First-principles data

Compound; Space group; System; Method; Remark; Result
Co-Cu-Ni-Al compound Co2Cu3NiAl6; No. 6; -; MACE-MPA-0 (machine-learned potential); -; B_0 155 GPa
HfTiNiSi2; I-4m2; (100) surface, 5.7 Å film; DFT-r2SCAN; -; work function Φ 4.1 eV
Ba-Mg-Ga compound BaMg5Ga2; No. 71; neutral Ba-site vacancy (V_Ba), periodic cell with 32 atoms; DFT-r2SCAN; -; "mean radial shift ⟨Δr⟩ of the defect's first neighbours (negative if inward) -0.017 angstrom; maximum host-atom displacement 0.075 angstrom"
Cs-Rb-Mg-Bi compound CsRbMg2Bi2; No. 99; Au-for-Mg substitution (Au_Mg), on 1 of 8 sublattice sites; DFT-PBEsol; -; computed electronic gap between occupied and empty levels 0.000 eV
Ti-Sn compound Ti3Sn; No. 221; Pb-for-Ti substitution (Pb_Ti), on 1 of 24 sublattice sites; DFT-PBEsol; -; substitution energy E_sub 0.8 eV
scandium hafnium boride (Sc2HfB6); No. 191; neutral interstitial C (C_i), 27-atom simulation cell, with respect to the elemental phases; r²SCAN+SOC; doubtful: it includes the strain energy of another functional's geometry; energy of formation 3.5 eV
PdAu2In6; Immm; (001) surface, 20.6 Å film; SG4; -; density of states within about 0.2 eV of the Fermi energy 0.423 states/eV per atom
tantalum vanadium carbide (Ta3V2C5); No. 139; (1 1 0) slab, slab thickness = 4.3 Å; DFT-HSE06; -; work function Φ 3.3 eV
CGe6Si5; No. 6; As-for-Ge substitution (As_Ge) (site 2 of 6), on 1 of 12 sublattice sites; DFT-r2SCAN; -; density of states within about 0.4 eV of the Fermi energy 0.124 states/eV per atom
Nb-Rh-Al compound NbRh2Al; No. 123; (1 1 0) slab, slab thickness = 8.1 Å; DFT-r2SCAN; -; E_surf 2.5 J/m²
Nb5Cu; P4/mmm; (110) surface, 4.7 Å film; DFT-r2SCAN; -; "nearest-neighbor distance averaged over all atoms 2.615 angstrom; distance between the top and bottom atomic planes of the slab 2.517 angstrom; shortest nearest-neighbor distance 2.578 angstrom"
BiN2STi4(11-20) surface; No. 187; slab thickness = 4.8 Å; WC; doubtful: it includes the strain energy of another functional's geometry; E_surf 1.7 J/m²
Ni-Al compound NiAl6; No. 148; (10-10) slab, slab thickness = 10.5 Å; r²SCAN+rVV10; -; E_surf 1.3 J/m²
cesium ytterbium iodide (CsYbI3); No. 62; -; DFT-r2SCAN; -; "lattice parameter a 8.734 angstrom; cell length b 12.31 angstrom; lattice parameter c 8.527 angstrom; density 4.976 g/cc; nearest-neighbor distance averaged over all atoms 3.272 angstrom; shortest nearest-neighbor distance 3.115 angstrom"
ScGe2 (scandium digermanide); No. 70; -; vdW-DF2; -; density of states within about 0.4 eV of the Fermi energy 0.444 states/eV per atom
AgBr2I(1 0 0) surface; No. 12; slab thickness = 14.7 Å; PBEsol+D3(BJ); doubtful: it includes the strain energy of another functional's geometry; E_surf 0.3 J/m²
MgTe; F-43m; Zr substituting for Mg, 1 in 16; PBEsol+SOC; -; "net spin magnetic moment per cell 1.996 μ_B; maximum site-projected spin moment 1.144 μ_B; maximum on-site orbital magnetic moment (absolute value) 0.083 μ_B"
sodium palladium oxide (Na2Pd3O4); No. 71; -; DFT-HSE06; -; "computed largest energy gap near the Fermi level 1.984 eV; computed electronic gap between occupied and empty levels 1.984 eV"
Pd8As2P; P-1; neutral As vacancy, 33-atom cell, from the pure elements; DFT-PBEsol; -; energy of formation 1.9 eV
Rh-Au-Cu compound RhAuCu14; No. 38; neutral Cu-site vacancy (V_Cu) (site 7 of 7), periodic cell with 48 atoms; DFT-r2SCAN; -; "mean radial shift ⟨Δr⟩ of the defect's first neighbours (negative if inward) -0.023 angstrom; maximum host-atom displacement 0.092 angstrom"
Fe-Pd-Ni compound Fe6PdNi5; No. 65; -; DFT-r2SCAN; -; "density of states within about 0.4 eV of the Fermi energy 0.616 states/eV per atom; spin polarisation of the electronic states near the Fermi level -56.82 %; maximum site-projected spin moment 3.044 μ_B"
Sr-Pd-Ga compound Sr3PdGa3; No. 2; -; DFT-PBEsol; -; density of states within about 0.4 eV of the Fermi energy 0.723 states/eV per atom
Y2Pt9Ag; P4/mmm; neutral Pt-on-Y antisite, 24-atom cell; DFT-HSE06; -; density of states within about 0.4 eV of the Fermi energy 0.713 states/eV per atom
strontium ruthenium aluminum oxide (SrRuAlO6); No. 149; -; HSEsol; -; magnetic moment 0.1 μB/atom
yttrium scandium indium nitride (Y3Sc2InN6); No. 8; C-for-N substitution (C_N) (next to 2 In, 3 Sc and 1 Y), on 1 of 12 sublattice sites; SevenNet-0+D3(BJ) (machine-learned potential); -; substitution energy E_sub 2.5 eV
zinc-blende GaP; F-43m; Pt substituting for Ga, 1 in 27; OFR2; doubtful; "net spin magnetic moment per cell 0.248 μ_B; maximum site-projected spin moment 0.064 μ_B"
ZrTe (zirconium monotelluride); No. 129; nanosheet, 2 ML; r²SCAN+rVV10; -; work function Φ 3.7 eV
L12 Al3Tm; -; -; DFT-PBEsol; -; formation enthalpy -0.4 eV/atom
LiO2 (lithium superoxide); No. 14; F-for-O substitution (F_O) (4-fold site), on 1 of 32 sublattice sites; DFT-r2SCAN; doubtful: the moment doesn't fit the electron count, so bands are partly filled on this k-mesh; "computed largest energy gap near the Fermi level 0.394 eV; computed electronic gap between occupied and empty levels 0.000 eV"
CdI2-type hafnium(IV) sulfide; -; nanosheet, 3 ML; DFT (LDA); -; ionization energy 6.5 eV
palladium platinum germanide (PdPtGe); No. 157; neutral Pd-site vacancy (V_Pd), 27-atom simulation cell, with respect to the elemental phases; PET-OMAD-S (machine-learned potential); -; energy of formation 0.9 eV
Pb4SeTe3; P-1; Bi substituting for Pb (next to 1 Se and 5 Te), 1 in 16; DFT-r2SCAN; -; "lattice parameter a 4.512 angstrom; cell length b 7.943 angstrom; lattice parameter c 7.915 angstrom; avg. dopant–NN distance (6 neighbors) 3.159 angstrom; atomic volume change ΔΩ/Ω_0 -0.084 %"